Computed values

Within ωB97M-V/SMD//B3LYP-D4, the breaking of the Al-N bond in a cluster model of AlN, Al(OH)2(H2O)-NHAl(OH)2(H2O), on reaction with HF in the aqueous phase (1 M etchant, 3 more waters treated explicitly, bond from the metal to the incoming group forms first) (remark: this method missed its lab check; the metal has fewer neighbors than in many solids, so may react far more easily than its film; the metal may hold too few waters; ωB97M-V's barriers on metals are below measured ones; forms with a further bridge, which can be much lower, were left out) is found to have a gas-phase electronic contribution to the activation free energy at 25 °C of 75.0 kJ/mol, a solvation part of ΔG_act (continuum model, T = 25 °C) of -26.9 kJ/mol, a zero-point energy contribution to the Gibbs free energy of activation at 25 °C of -4.4 kJ/mol, a thermal enthalpy part of the Gibbs energy barrier at 25 °C of -1.4 kJ/mol and an entropy term (-TΔS) of the free energy barrier at 25 °C of 3.5 kJ/mol. SiH2F2* → SiHF2* + H* on the Si-terminated TaSi2(10-12) surface was studied in harmonic transition-state theory on r2SCAN+rVV10//rev-vdW-DF2 (remark: the same calculation in rev-vdW-DF2 missed its lab check on barriers), where its log10(k1/s⁻¹), forward step, T = 200 °C equals 12.5, its log10(k1/s⁻¹), forward step, T = 300 °C equals 12.7, its log10(k1/s⁻¹), forward step, T = 400 °C equals 12.8, its common logarithm of the rate constant of the back reaction in s⁻¹ per site, at 300 °C and unit coverages equals 10.2 and its log10 of the reaction probability per gas-surface collision at 300 °C equals 0.0. Within LAK on r2SCAN geometries, an O atom (bonded to 1 In, 1 Ga and 1 Zn at 1.82 to 2.11 Å) in a-InGaZnO4 cooled at a rate of 3 × 10¹² K/s (melt-quench model no. 4, without defects) (remark: such values missed their lab check; a learned potential made the glass; the sign means little, as η is near 1) is found to have a ¹⁷O QCC (C_Q) of 3.59 MHz. An O atom (bonded to H and C, and to Cu of the surface; donating an H bond to O) of intact adsorbed hexafluoroacetylacetone (enol) on bare Cu(111) surface (at a coverage of 1.14/nm²) was studied in r2SCAN+rVV10, where its interatomic distance between bonded O and H atoms equals 0.99 angstrom, its interatomic distance between bonded O and C atoms equals 1.44 angstrom, its bond length between adsorbate O and surface Cu equals 2.10 angstrom, its H-to-acceptor separation in the H bond donated to oxygen equals 1.74 angstrom and its z coordinate relative to the highest non-hydrogen atom of the slab without adsorbate equals 2.0 angstrom. Cl atom elimination from Al(SiH3)Cl upon gas-phase electron capture to leave the Al(SiH3)⁻ anion was studied in PBE0-D3(BJ)//ωB97X-D3(BJ) (remark: not checked against measurements), where its 0 K thermochemical limit for the reaction equals 3.09 eV. Within rev-vdW-DF2//r2SCAN+rVV10, the reaction Hf(NMe2)4 → HfC8H24N4(H2)* (in which the surface's O-H bond parts, with what it took from the surface in brackets; Hf(NMe2)4 = tetrakis(dimethylamido)hafnium) at a full inhibitor layer of trimethoxy(propyl)silane (bound by Si(nPr)(OMe)3 + H* → SiC5H13O2* + CH4O; 1.6 per nm²), less one molecule per cell, on amorphous Ta2O5 with 4.7 OH per nm² (1.27 nm² cell) (remark: not checked against measurements; one patch of a glass that a learned potential made; the slab has a lower form) is found to have a reaction energy with the products still adsorbed, referenced to the separated reactants of -1.49 eV. the surface reaction SiF4_ads → SiF3_ads + F_ads on single-crystal W(110) was studied in optB88-vdW//rev-vdW-DF2 (remark: not checked against measurements), where its surface reaction energy ΔE, each adsorbate in its own cell equals -0.80 eV. gaseous SnMeF3 (name: trifluoro(methyl)tin) was studied in CCSD(T)//ωB97X-D3(BJ) (remark: not checked against measurements), where its vertical ionisation energy (VIE) equals 12.78 eV, its adiabatic IE equals 11.62 eV, its electron affinity (vertical) equals 0.31 eV, its electron affinity (adiabatic) equals 1.23 eV and its vertical electron detachment energy of the anion equals 3.06 eV. Within HSE06 on r2SCAN geometries, an O atom (bonded to 2 In and 2 Zn; 2.63 Å from the defect) at an O vacancy holding two H (charge +2; as one H on metal and a hydroxyl; the missing O was bonded to 2 In, 1 Ga and 1 Zn; nearest metals In at 1.6 Å, Ga at 2.4 Å, In at 2.5 Å, Zn at 2.8 Å and In at 3.7 Å) in amorphous In-Ga-Zn-O (In:Ga:Zn = 4:1:1) (remark: such values missed their lab check; a learned potential made the glass; the sign means little, as η is near 1) is found to have a ¹⁷O QCC (C_Q) of -1.29 MHz. Within rev-vdW-DF2, cyclo[CH(CH3)CH2CH2CH2CH2] adsorbate on the Si-terminated PtSi(011) facet (axes b < a < c) (remark: this method missed its lab check) is found to have a chemisorption or physisorption energy (negative if bound) of -0.52 eV and a formation energy relative to CH4(g) and H2(g) of 3.48 eV. gaseous WO(NH2) (name: amidooxotungsten) was studied in ωB97X-D3(BJ), where its Hirshfeld partial charge on tungsten equals 0.47 e, its Hirshfeld partial charge on oxygen equals -0.37 e, its q_Hirshfeld(NH2 ligand) equals -0.10 e, its Hirshfeld ρs(W) equals 2.92, its Hirshfeld ρs(O) equals 0.02 and its spin population of the amido fragment from Hirshfeld analysis equals 0.07. Within HSE06 on r2SCAN geometries, an In atom (neighbours O at 2.08, 2.10, 2.13, 2.21, 2.35 and 2.56 Å; nearest metal Zn at 3.08 Å; 3.9 Å from the defect) at interstitial H (charge 0; as H on metal; nearest metals Zn at 1.7 Å, Zn at 1.9 Å, Zn at 2.7 Å, In at 3.0 Å and Zn at 3.1 Å) in amorphous In-Ga-Zn-O (In:Ga:Zn = 3:1:2) (remark: a learned potential made the glass; the structure isn't a minimum in HSE06; this method's Ga and In couplings were 30 to 70% too small in two measured radicals; the isotropic part lacks core polarization; this form is never the stable one in HSE06) is found to have a ¹¹⁵In Fermi contact hyperfine coupling of 55.5 MHz, an A_min(¹¹⁵In) (hyperfine principal value of smallest magnitude) of 50.1 MHz, an intermediate-magnitude principal value of the ¹¹⁵In hyperfine tensor of 50.5 MHz and a largest-magnitude principal value of the ¹¹⁵In hyperfine tensor of 66.0 MHz. the gas-phase dipolar dissociation e⁻ + Mo(CO)(PH3) → Mo(CO)⁻ + PH3⁺ + e⁻ was studied in B2GP-PLYP-D3(BJ)//ωB97X-D3(BJ) (remark: not checked against measurements; a ground state's spin is unsure; the neutral has a lower form), where its 0 K thermochemical limit for the reaction equals 10.42 eV. PF3 adsorbed on Pt(111) (surface cell area 1.29 nm²) was studied in rev-vdW-DF2, where its work function Φ at 5.4 nm⁻² equals 5.52 eV and its mean Bader charge per adsorbate at 5.4 per nm² equals 0.22 e. Within PBEsol, randomly placed Si atoms on Zr sites in zirconium disilicide [Cmcm] (2.9 defects per 100 lattice sites, i.e. 9% of the Zr sublattice) (remark: many defects may have changed form on relaxing) is found to have a typical Zr–Zr nearest-neighbor distance of 3.55 angstrom, a typical interatomic distance from zirconium to the closest silicon atom of 2.69 angstrom and a typical Si–Si nearest-neighbor distance of 2.42 angstrom. Within PBEsol on rescaled r2SCAN geometries, a free-standing 1.07 nm thick (001) film of TiSi2 [Fddd] (with a the shortest axis and c the longest, 5 atomic layers, with 5.1 N atoms/nm² adsorbed in an ordered layer on the top face) (remark: this method missed its lab check on elements' work functions) is found to have a mean work function φ (upper and lower surfaces) of 4.06 eV. Within r²SCAN, an O atom (bonded to 3 In and 1 Zn; 2.65 Å from the defect) at interstitial H (charge +1; as a hydroxyl; nearest metals Zn at 2.4 Å, Zn at 2.4 Å, Zn at 2.4 Å, In at 2.5 Å and In at 2.7 Å) in amorphous indium-zinc oxide (1:3 In:Zn) (remark: such values missed their lab check; a learned potential made the glass; the sign means little, as η is near 1) is found to have a ¹⁷O QCC (C_Q) of 3.41 MHz and an electric field gradient asymmetry parameter of 0.90. Within r2SCAN-D4//ωB97X-D3(BJ), the gas-phase dissociation MoMeCl → MoMe + Cl (remark: not checked against measurements) is found to have a bond dissociation energy at 0 K of 4.05 eV. the gas-phase electron-impact dissociative ionization e + WF6 → WF5⁺ + F + 2e was studied in ωB97M-V//ωB97X-D3(BJ) (remark: not checked against measurements), where its 0 K thermochemical limit for the reaction equals 14.09 eV. the aqueous cleavage of the Si-N bond of Si(OH)3-NHCH3 (a cluster model of SiCN) by HF (3 further explicit waters, etchant at 1 mol/L, associative path) was studied in ωB97M-V/C-PCM//B3LYP-D4 (remark: this method missed its lab check), where its free energy of the pre-reaction complex with respect to the isolated reactants at 25 °C equals -6.6 kJ/mol, its ΔG of TS1 for Si-F bond formation at 25 °C with respect to the separate reactants equals 1.6 kJ/mol, its G(adduct intermediate) − G(separated reactants) at 25 °C equals -50.5 kJ/mol, its relative free energy of TS2 at 25 °C (Si-N cleavage, separated reactants taken as zero) equals -30.3 kJ/mol and its G(product complex) − G(separated reactants) at 25 °C equals -61.1 kJ/mol. MeSO3H adsorbed on TiN(111), with a full layer of O in the places of the next N (coverage 1.08 per nm², reacted: split into CH3SO3 (on Ti) and H (on O), 1 O-H bond opened) was studied in rev-vdW-DF2 (remark: not checked against measurements; an idealized termination; other products may be lower), where its ΔE_ads, reactive, from the gas phase (exothermic < 0) equals -1.41 eV. Within PBEsol on HSE06 geometries, the point defect Cu_Si in sinoite (disilicon dinitride oxide) (Q = -1, S = 1, ~C1) is found to have a total spin population on the Cu atoms of 0.83 electrons, a total spin population on the N atoms of 0.89 electrons, a total spin population on the O atoms of 0.20 electrons and a total spin population on the Si atoms of 0.07 electrons. The etch step (*Ge)2(*SiF)SiF → the surface without it + SiF2(g) (SiF2 leaving, with its neighbour's F; Ge in place of two of the site's Si neighbours) on Si(100)-(2×1) passivated with one F per dimer atom (two per dimer) (1.18 nm² surface cell) was studied in r2SCAN+rVV10 (remark: this method missed its lab check on barriers; for the first to leave a perfect terrace; the products lie above the transition state; the saddle covers only part of the step), where its activation energy equals 3.90 eV and its max_(i<j) (Ej − Ei) along the reaction path, including desorption equals 4.57 eV. ScCd7 [Cmcm] (r2SCAN structure, axes a < c < b) was studied in PBEsol, where its average Fermi velocity equals 6.31 ×10⁵ m/s.